## tetragonal Cu₂MoO₄ [I4₁/amd, #141]
r²SCAN+U results
density: 4.63 g/cm3
energy relative to the most stable decomposition products: 56 meV atom⁻¹